ωB97X-D3(BJ) predicts that the gas-phase TS for protolytic formation of Nb(NH2NH)I4 from NbI5 and N2H4 with release of HI (elementary reaction 1 of 2 in the spin-singlet route) has a hydrogen–iodine distance for the bond that the reaction forms of 2.39 angstrom and a MBO of the H–I bond that forms in the reaction of 0.22.

ωB97X-D3(BJ) gives the gas-phase TS for protolytic formation of Ti(CH3O)I3 from TiI4 and CH3OH with release of HI (on the singlet potential energy surface) an incipient H–I bond distance of 1.77 angstrom and a Mayer bond order of the developing hydrogen–iodine bond of 0.68.